Calculated properties

## Cd2ZnO3 (Imm2)
a search for surface states (r2SCAN) results
remark: may differ on a face or cut of like energy
calculated reach of empty surface states into the gap: 0.00 eV
calculated reach of filled surface states into the gap: 0.06 eV
calculated part of the gap that surface states fill: 0.06 eV

## Cu2MgGeSe4 (I-42m)
r2SCAN results
density: 4.96 g/cm³
energy above competing phases: 18 meV/atom
cohesive energy: 3.52 eV/atom